Simulation summary

Compound, Space group, System, Theory, Remark, Result
Co3Cu4 (010), Imm2, 8.9 Å thin film, PET-OMat-S (machine-learned potential), -, surface energy 1.97 J/m2
Cd6SeTe5, P1, "Br-for-Se substitution (Br_Se), sublattice concentration 1/4", vdW-DF, doubtful: it includes the strain energy of another functional's geometry, substitution energy 0.25 eV